Simulation summary

## hexagonal Be₂TaVB₂ [P6̄m2, No. 187], Vac_B[0], periodic cell with 24 atoms
PBE results
density of electronic states g(E) within roughly 0.4 eV on either side of the Fermi level: 0.321 states/eV per atom

## hexagonal Mo₂CrN₃ [P6̄m2, No. 187]
LDA results
density of electronic states g(E) within roughly 0.4 eV on either side of the Fermi level: 0.630 states/eV per atom

## monoclinic Ti₂TaVGe₂Si₆ [C2, No. 5]
PBEsol results
density of electronic states g(E) within roughly 0.4 eV on either side of the Fermi level: 0.327 states/eV per atom
enthalpy of mixing ΔH_mix from the C2 end members TiVGeSi₃ and TiTaGeSi₃: 0.956 meV/atom

## Sc6TiAlN8 [Fm-3m]
WC results
density of electronic states g(E) within roughly 0.4 eV on either side of the Fermi level: 0.130 states/eV per atom